Simulation summary

compound & system & functional & remark & ν̃_harm [1/cm] \\
\hline
bare Mo(110) & gain peak (mostly the antisymmetric C-H stretch of CH3 bonded to Al) in the infrared difference spectrum (after less before, reacting groups only, field normal to the surface, 20 cm-1 line width) of the step AlHMe2 → AlMe2* + H*, 1.1 nm² cell & r2SCAN+rVV10 & such values missed their lab check in r2SCAN+rVV10; the product may have lower forms & 3094 \\